Simulation summary

| Crystal | Symmetry | System | Method | Remark | ZPE-uncorrected E_bind(H_i–vacancy) with attraction taken as positive [eV] | Zero-point-corrected vacancy binding energy E_bind of interstitial H (ZPE from r2SCAN, positive when binding is favorable) [eV] |
|---|---|---|---|---|---|---|
| TiSi | Pnma | H at a vacancy trap on the Si sublattice, H next to 3 Ti | r2SCAN+rVV10 on rescaled r2SCAN geometries | not checked against measurements | 1.17 | 1.17 |
| AlTi2C | P63/mmc | H at a vacancy trap on the Ti sublattice, H next to 3 Ti, one Al atom moved from its own site to a site of Ti | r2SCAN+rVV10 on rescaled r2SCAN geometries | not checked against measurements; the lone vacancy reconstructs, with one Al atom moved from its own site to a site of Ti | 0.82 | 0.85 |
| TiRu | Pm-3m | H at a vacancy trap on the Ru sublattice, H next to 1 Ru and 4 Ti | PBEsol on rescaled r2SCAN geometries | not checked against measurements | 0.92 | 0.95 |